Computed values

At the DFT-r2SCAN level, CuGe2As3 in Cc (at 1 GPa) shows a longest distance from Cu to its first shell of neighbours of 2.350 Å and a change in volume of -1.325 %.